the Al-doped (11-22)[1-100] symmetric tilt GB in hcp Ru (one solute atom per 0.95 nm²) was studied in PBEsol (remark: the same calculation in r2SCAN missed its lab check), where its segregation energy from a substitutional site in bulk Ru (negative if bound) (most stable site) equals -0.34 eV.

Within r²SCAN, Cu at the coincidence interface of Ru(0001) with TiN(001) (substituting on the most open Ru site, one solute atom per 1.01 nm², matched at 16:11 surface cells, rotated by 4.3°, TiN strained by 3.1% and -0.2%) (remark: not checked against measurements; an idealized interface, with no sites tried inside the TiN) is found to have a segregation energy from a substitutional site in bulk Ru (negative if bound) of -0.24 eV.